With GGA-PBE, we obtain for Mn2Ge2P (space group P-4c2, #116) an energy of formation of -0.17 eV per atom. With r²SCAN, we obtain for ZnTa2O6 (space group P21/c, #14) (non-spin-polarized) an energy of formation of -2.77 eV per atom. With HSE, we obtain for TlTaF6 (space group P42/mcm) a calculated least direct gap of 6.09 eV. With r²SCAN, we obtain for Gd2CdSb4 (space group P-4m2) a shear modulus of 32 GPa and a Young's modulus of 82 GPa. With HSE, we obtain for GeAsTe (space group R-3m) a calculated band gap of 0.00 eV. With r²SCAN+rVV10, we obtain for KLiWCl6 (space group Pmmm, #47) a largest atomic moment of 1.08 μB, a magnetisation of 0.00 T and a lead of parallel spins over the best other order of -99 meV per magnetic atom. With HSEsol, we obtain for AlBS3 (space group C2/c) a volume of 15.1 Å³ per atom. With r²SCAN+rVV10, we obtain for K2TlCl3 (space group Cmmm, #65) a density of 4.06 g/cm³, an energy above competing phases of 22 meV/atom and a cohesive energy of 3.26 eV/atom. With r²SCAN+rVV10, we obtain for NaOH (space group Cmcm, #63) a bulk modulus of 46 GPa. With r²SCAN, we obtain for Ta2Nb2W3 (space group I4/mmm, #139) (non-spin-polarized) an energy of formation of -0.07 eV per atom. Calculations on ThRuTe (space group F-43m, #216) with r²SCAN yield an energy of formation of -0.84 eV per atom. Calculations on RbCuMnS2 (space group I-4m2, #119) with r²SCAN yield a density of 4.15 g/cm³, an energy above competing phases of -14 meV/atom and a cohesive energy of 3.80 eV/atom.